| crystal | symmetry | case | theory | result |
|---|---|---|---|---|
| cubic CuMg₃O₄ | Pm-3m | - | r²SCAN+rVV10 | calculated bandgap 0.00 eV |
| cubic Ir₃RuSr₈ | Pm-3m | - | DFT (PBEsol) | v_t (polycrystal) 1.605 km s⁻¹; elastic-constant Debye temperature T_D 171.9 K |
| tetragonal GaHf₂Sb₃ | P-4m2 | 1.5 GPa | r2SCAN meta-GGA | lowest ω_opt(Γ) (< 0 if imaginary) 78.41 1/cm |
| cubic ZrGe (zirconium monogermanide) | Fm-3m | - | MS2 | formation energy per atom -0.83 eV per atom |